Sb6Se4Te5 (space group #12), 2D sheet, 1 layer thick
functional: HSE06+D3(BJ)
ionization potential: 5.20 eV

barium magnesium yttrium oxide BaMgY2O5 (space group #71), (100) face, thickness t = 5.6 Å
functional: HSE06
ionization potential: 4.60 eV

ordered Mg0.5Hg0.25Zn0.25S(100) surface (space group #121), thickness t = 5.7 Å
functional: r2SCAN
ionization potential: 6.15 eV

ordered CdSn0.5Si0.5P2(100) surface (space group #82), thickness t = 11.5 Å
functional: r2SCAN
ionization potential: 5.18 eV

ordered In0.25Ga0.75Se, 2D sheet
functional: r2SCAN
remark: doubtful
ionization potential: 6.14 eV

Li2Ba2SbBi(11-20) surface (space group #187), thickness t = 9.8 Å
functional: r2SCAN
ionization potential: 3.24 eV

CdZn4Se2Te3 (space group Cm), (010) surface, 4.2 Å film
functional: HSE06
ionization potential: 6.10 eV

HfZrS2Te2, sheet
functional: HISS
ionization potential: 5.45 eV

PbSbO2I(100) surface (space group #63), thickness t = 11.5 Å
functional: LDA
ionization potential: 6.34 eV

scandium indium nitride Sc2InN3 (space group #15), (010) face, thickness t = 14.4 Å
functional: GAM
ionization potential: 4.06 eV

Li4SeO5(001) surface (space group #15), thickness t = 3.9 Å
functional: LDA
ionization potential: 5.55 eV

AsNbO4 (space group #2), 2D sheet, 1 layer thick
functional: HSE06+D3
ionization potential: 7.27 eV

palladium fluoride PdF3 (space group #150), (10-10) face, thickness t = 6.3 Å
functional: PBEsol
ionization potential: 8.07 eV

SrTiN2, (100) film, about 10 Å thick, with Zr for the outermost Ti
functional: mTASK
ionization potential: 2.14 eV

ordered GeS0.5Te0.5 (space group #26), 2D sheet, 2 monolayers
functional: LDA
remark: doubtful
ionization potential: 4.63 eV

Ca2ScOsO6 (space group P21/c), (010) surface, 8.4 Å film
functional: r2SCAN+D3(BJ)-ATM
remark: not the ground state
ionization potential: 4.81 eV